DFT results

Calculations on the point defect Ir(Ca)[0] in tetragonal Ga4ZnIr3Ca2 (space group P-4m2) (30-atom host supercell, chemical potentials taken from the elemental phases) with GGA-PBEsol yield a defect formation energy of 3.6 eV. Calculations on orthorhombic GaScY(0 0 1) surface (space group Pnma) (8.2 Å slab) with r2SCAN-L (remark: doubtful: it includes the strain energy of another functional's geometry) yield a γ_surf of 1.1 J/m2.